Simulation summary

r²SCANh run on iodine(III) chloride (P-1, No. 2) finished: theoretical min. direct gap = 2.796 eV
rVV10 run on VSn3SSe7 (P3m1) finished: lowest optical phonon frequency at Γ (imaginary shown as negative) = -67.43 cm-1